Within HSE06, a Lu atom occupying a Hf lattice site (Lu_Hf) in orthorhombic hafnium dioxide (HfO2) [No. 29] (spin magnetic moments of 2 and 1 μB in charge states +1 and 0, respectively) (remark: the same atoms are lower as another defect; such energies were too low in their lab check) is found to have a vertical emission energy if radiative (electron capture at charge +1) of 4.31 eV and a vertical photoionization energy (hole release from charge +1) of 1.77 eV.